Crystal & Symmetry & measured & Method & Result \\
\hline
niobium & P4$_{2}$/mnm & Nb (Im-3m): shear modulus 36.94 GPa (298 K, quasi-isotropic); Nb (bcc, Im-3m): Young's modulus 103 GPa (298 K) & DFT (r2SCAN) & elastic shear modulus 33 GPa; Young's modulus 92 GPa \\
Ni$_{7}$Ta$_{33}$Si$_{8}$ & I422 & - & DFT (r2SCAN) & volume 16.0 Å³/atom \\